[r²SCAN+rVV10] Hf3KO2N2 (space group No. 166): ρ_calc = 10.44 g/cm³, E_hull (compound itself excluded from the hull) = 113 meV/atom, cohesive energy per atom = 6.87 eV/atom, DOS at E_F = 0.29 per eV per atom